Calculated properties

An In atom (bonded to 5 O at 2.06 to 2.22 Å) in amorphous InGaZnO4 (cooled at 270 K/ps) (defect-free, quenched sample 2) was studied in r²SCAN (remark: such values missed their lab check, which had only other elements; a learned potential made the glass), where its C_Q(¹¹⁵In) equals 259 MHz and its quadrupolar asymmetry equals 0.47.